With MACE-MPA-0 (machine-learned potential), we obtain for orthorhombic Ta3W3Cr2 (Immm, No. 71) (remark: without LO-TO splitting) a top optical phonon of 279 cm⁻¹.

With r2SCAN, we obtain for trigonal BaSr2RuSb2O6 (P3m1, No. 156) (ε_biax = +3% in the (0001) plane, all other strains zero) a mean distance to the nearest neighbour of 2.225 Å, a shortest distance from Sb to its first shell of neighbours of 2.038 Å and a longest distance from Sb to its first shell of neighbours of 2.063 Å.